crystal  symmetry  case  method  remark  ²⁷Al Fermi contact coupling A_iso [MHz]  b(²⁷Al) = (A∥ − A_iso)/2 [MHz]
α-aluminium oxide  R-3c  Be dopant on an Al site (BeAl), charge +2, spin 3/2, about C3 symmetry, nucleus: Al with 6 O at 1.83 to 2.00 Å, 1.9 Å from the atom with the most spin, mean of 3 alike  DD-PBE0 on HSE06 geometries  the isotropic part lacks core polarization  -8.38  0.50
wurtzite aluminum nitride  -  Ca–Hf defect pair (CaAl–HfAl), charge +1, spin 1/2, about C1 symmetry, nucleus: Al with 4 N at 1.85 to 1.90 Å, 1.9 Å from the atom with the most spin, the lower in isotropic coupling's size of 2 such  r2SCAN on HSE06 geometries  the isotropic part lacks core polarization  -25.4  0.50